First-principles data

According to PBEsol, Sn substituting for As (site 3 of 4) in Ga5PAs4 (Cm) (1 in 12) has a substitution energy of 1.47 eV.
At the optB88-vdW level, ThCr2Si2-type BaRh2As2 shows a density of states within about 0.4 eV of the Fermi level of 0.611 states/eV per atom.
At the PBEsol level, the (001) facet of YGaO3 (C2/m) (slab thickness = 12.0 Å) shows a mean distance to the nearest neighbour of 1.912 Å, a distance between the film's outermost nuclei of 10.79 Å and a shortest distance between two atoms of 1.799 Å.
At the HSE06 level, a nanosheet of Nb4TeS3Se4 (remark: doubtful: this k-mesh is coarse for a metal) shows a work function of 4.81 eV.
At the PBE level, Ba2ZrSnO6 (Fm-3m) shows a volume of 14.9 Å³/atom.
At the PBEsol level, the Te(P) defect (next to 1 Al and 3 In) in In2AlP2Sb (P3m1) (1/8 substitution) shows a substitution energy of 0.81 eV.
At the PBE level, a (11-20) thin film of BiSb (ca. 9 Å thick, outermost antimony exchanged for tin) shows a work function of 4.27 eV.
According to LDA, the V(Zr)⁰ defect (site 1 of 2) in HfZr3O8 (I-42m) (simulation box of 24 atoms) has a net spin moment of the cell of 4 μB and a largest spin moment on one atom of 0.580 μB.
At the r2SCAN level, In5Al3P2Sb6 (Pm) (remark: doubtful: it includes the strain energy of another functional's geometry) shows a formation energy of -0.27 eV/atom.
At the PBEsol level, the V(Ge)⁰ defect (site 2 of 4) in W5Ge4Si6 (P1) (simulation box of 30 atoms) shows a density of states within about 0.4 eV of the Fermi level of 0.323 states/eV per atom.
According to PBEsol, MgZn3Ge2Si2N8 (P1) has an electron effective mass of 0.27 m_e.
At the r2SCAN level, the O(C) defect in B1 TiC (1/16 substitution) shows a density of states within about 0.4 eV of the Fermi level of 0.173 states/eV per atom.
At the PET-OMat-S (machine-learned potential) level, the Sb(Si) defect in Pt4GeSi (C2/m) (1/4 substitution) shows a substitution energy of 1.76 eV.
According to LDA, Zr2CN (P4/mmm) has a density of states within about 0.2 eV of the Fermi level of 0.251 states/eV per atom and a mean Fermi velocity of 7.943 10⁵ m/s.
At the PBEsol level, GeSiCSn (P3m1) shows a calculated band gap of 0.00 eV.
According to SevenNet-l3i5 (machine-learned potential), TiCuAl4 (Amm2) has a lowest optical phonon at the zone centre (negative if imaginary) of 78.00 cm⁻¹.
At the PBE level, the (11-20) facet of HfWN2 (P-6m2) (slab thickness = 7.4 Å) shows a mean distance to the nearest neighbour of 2.125 Å, a distance between the film's outermost nuclei of 6.044 Å and a shortest distance between two atoms of 2.013 Å.
At the HSE06@PBE level, a (110) film of InP (about 13 Å thick, with As for the outermost P) shows an ionization potential of 5.33 eV.
At the PBE level, La4MnFe3Si4 (I-42m) shows a density of states within about 0.4 eV of the Fermi level of 0.902 states/eV per atom, a spin polarisation near the Fermi level of -23.55 % and a largest spin moment on one atom of 1.633 μB.
At the rev-vdW-DF2 level, a nanosheet of Fe2SSe (P4mm) (4-layer slab) (remark: doubtful) shows a work function of 5.00 eV.
At the PBE level, Cr5Te8 (P-3m1) shows a lattice constant a of 7.872 Å and a lattice constant c of 6.164 Å.
According to LDA, PbCdSeTe (R3m) has a bulk modulus of 60 GPa.
At the LDA level, a nanosheet of Hf2ZrSe6 (C2/m) (2-layer slab) shows a calculated band gap of 0.33 eV.
At the PET-MAD-S 1.6 (machine-learned potential) level, GaAl4As4Sb (R3m) shows a formation energy of -0.51 eV/atom.